According to rigid-ion Morse (force field), rutile stannic oxide (-3% equibiaxial strain in (110)) has an elastic strain energy of 37.91 meV atom⁻¹ and a ⟨σ∥⟩ (tension positive) of -18.01 GPa.
According to PET-OMAD-S (machine-learned potential), Ti2Ni (I4/mmm, tetragonal) (-1.2% equibiaxial strain in (001)) has an elastic strain energy of 1.596 meV atom⁻¹ and a ⟨σ∥⟩ (tension positive) of -1.405 GPa.
According to PBEsol, Zn6TiO8 (Fm-3m, cubic) (uniaxial strain ∥ [111]: -0.75%) has an elastic strain energy of 0.326 meV atom⁻¹ and a uniaxial stress (tension positive) of -1.351 GPa.
At the vdW-DF3-opt2 level, RbKAlF5 (Pmmm, orthorhombic) (sheared by +3% between the [010] and [100] axes) shows an elastic strain energy of 0.731 meV atom⁻¹ and a τ_shear of 0.462 GPa.
At the PBEsol+D3 level, B1 aluminum nitride (-3% equibiaxial strain in (110)) shows an elastic strain energy of 34.60 meV atom⁻¹ and a ⟨σ∥⟩ (tension positive) of -23.81 GPa.
At the GFN1-xTB (tight binding) level, rocksalt titanium mononitride (+1.2% equibiaxial strain in (111)) shows an elastic strain energy of 3.596 meV atom⁻¹ and a ⟨σ∥⟩ (tension positive) of 4.491 GPa.
According to MACE-MPA-0 (machine-learned potential), In3AlSb2As2 (R3m, rhombohedral) (+1.2% equibiaxial strain in (0001)) has an elastic strain energy of 2.468 meV atom⁻¹ and a ⟨σ∥⟩ (tension positive) of 1.051 GPa.
According to PET-OMat-S (machine-learned potential), SrPb2Bi (P4/mmm) (+0.8% biaxial strain in the (110) plane) has an elastic strain energy of 0.721 meV atom⁻¹ and a ⟨σ∥⟩ (tension positive) of 0.432 GPa.
At the PET-OMat-S (machine-learned potential) level, C54 titanium disilicide (Fddd, orthorhombic) (+0.8% equibiaxial strain in (100)) shows an elastic strain energy of 1.866 meV atom⁻¹ and a ⟨σ∥⟩ (tension positive) of 2.630 GPa.
At the rigid-ion Morse (force field) level, LiNbO3-type zinc metastannate (ε_biax = +3% in the (11-20) plane, all other strains zero) shows an elastic strain energy of 23.91 meV atom⁻¹ and a ⟨σ∥⟩ (tension positive) of 10.68 GPa.
At the r²SCAN level, CaPb2SnTe4 (P2/m) (+2.4% uniaxial strain along [001]) shows an elastic strain energy of 2.900 meV atom⁻¹ and a uniaxial stress (tension positive) of 1.160 GPa.
According to PBEsol, AlPS4 (aluminum thiophosphate) (I-4, tetragonal) (-1% equibiaxial strain in (001)) has an elastic strain energy of 0.287 meV atom⁻¹ and a ⟨σ∥⟩ (tension positive) of -0.205 GPa.
At the PBEsol level, Ag2HgSnS2Se2 (Fmm2, orthorhombic) (+2.4% equibiaxial strain in (001)) shows an elastic strain energy of 3.777 meV atom⁻¹ and a ⟨σ∥⟩ (tension positive) of 0.977 GPa.
According to r2SCAN+rVV10, AlSnTe3 (P-31m, trigonal) (+1% equibiaxial strain in (0001)) has an elastic strain energy of 2.207 meV atom⁻¹ and a ⟨σ∥⟩ (tension positive) of 1.072 GPa.
At the r²SCAN level, SnSiGe2 (Pmm2) (-2.4% uniaxial strain along [100]) shows an elastic strain energy of 5.555 meV atom⁻¹ and a uniaxial stress (tension positive) of -2.803 GPa.
According to PET-MAD-S 1.6 (machine-learned potential), Mg2C3 (Pnnm) (+4.5% shear strain between [001] and [010]) has an elastic strain energy of 2.197 meV atom⁻¹ and a τ_shear of 1.228 GPa.
According to r2SCAN+D3(BJ), In4SeS3 (Cm, monoclinic) (-0.5% equibiaxial strain in (100)) has an elastic strain energy of 0.402 meV atom⁻¹ and a ⟨σ∥⟩ (tension positive) of -0.475 GPa.
According to MACE-MPA-0 (machine-learned potential), Li5AgCu4 (Cmmm, orthorhombic) (uniaxial strain ∥ [100]: -2.25%) has an elastic strain energy of 0.817 meV atom⁻¹ and a uniaxial stress (tension positive) of -0.788 GPa.
At the HSE06 level, InSn (P4/mmm, tetragonal) (uniaxial strain ∥ [100]: -2%) (remark: doubtful: the k-mesh, or the interpolation on it, may be too coarse) shows an elastic strain energy of 3.848 meV atom⁻¹ and a uniaxial stress (tension positive) of -2.446 GPa.
According to r²SCAN, strontium pyroantimonate weberite (-1.6% equibiaxial strain in (001)) has an elastic strain energy of 7.255 meV atom⁻¹ and a ⟨σ∥⟩ (tension positive) of -5.453 GPa.
According to Stillinger-Weber (force field), Zn6S3Se2Te (P3m1, trigonal) (+0.75% equibiaxial strain in (0001)) has an elastic strain energy of 1.364 meV atom⁻¹ and a ⟨σ∥⟩ (tension positive) of 1.291 GPa.
According to PBEsol+U, zircon-type yttrium orthovanadate (-4.5% equibiaxial strain in (001)) has an elastic strain energy of 47.90 meV atom⁻¹ and a ⟨σ∥⟩ (tension positive) of -13.88 GPa.
At the LDA level, WMo2Se2Te4 (P-6m2, hexagonal) (-1.5% equibiaxial strain in (0001)) shows an elastic strain energy of 6.546 meV atom⁻¹ and a ⟨σ∥⟩ (tension positive) of -2.981 GPa.
According to MACE-MPA-0+D3(BJ) (machine-learned potential), Na3LiSr2O4 (Cm, monoclinic) (+2% equibiaxial strain in (100)) has an elastic strain energy of 4.332 meV atom⁻¹ and a ⟨σ∥⟩ (tension positive) of 2.325 GPa.
According to PET-OMat-S (machine-learned potential), Na2GeBr2Cl2 (Cmmm, orthorhombic) (uniaxial strain ∥ [010]: +3%) has an elastic strain energy of 2.011 meV atom⁻¹ and a uniaxial stress (tension positive) of 0.759 GPa.
According to r2SCAN+SOC, Sn6STe5 (P-3m1, trigonal) (-4.5% equibiaxial strain in (10-10)) (remark: doubtful) has an elastic strain energy of 28.57 meV atom⁻¹.
According to r2SCAN-L, K2NaBi (P6_3/mmc, hexagonal) (-3% equibiaxial strain in (0001)) has an elastic strain energy of 8.332 meV atom⁻¹ and a ⟨σ∥⟩ (tension positive) of -1.175 GPa.
At the r²SCAN level, Li2SnGeSe3S (Cm, monoclinic) (-1.6% equibiaxial strain in (100)) shows an elastic strain energy of 2.895 meV atom⁻¹ and a ⟨σ∥⟩ (tension positive) of -1.179 GPa.
At the SevenNet-0 (machine-learned potential) level, TiNbMoAl (P4mm) (+3.6% shear strain between [001] and [110]) shows an elastic strain energy of 2.943 meV atom⁻¹ and a τ_shear of 1.588 GPa.
At the PET-OMAD-S (machine-learned potential) level, LiIn2SbTe2 (I-4m2) (+0.75% biaxial strain in the (110) plane) shows an elastic strain energy of 0.426 meV atom⁻¹ and a ⟨σ∥⟩ (tension positive) of 0.276 GPa.
According to PET-OMAD-S (machine-learned potential), Zn3In2O6 (R3m) (+1.5% biaxial strain in the (0001) plane) has an elastic strain energy of 4.742 meV atom⁻¹ and a ⟨σ∥⟩ (tension positive) of 3.846 GPa.
At the PBEsol level, BN (boron nitride) (F-43m, cubic) (+3.6% axial strain along [001] at fixed cross-section) shows an elastic strain energy of 17.34 meV atom⁻¹ and a uniaxial stress (tension positive) of 27.52 GPa.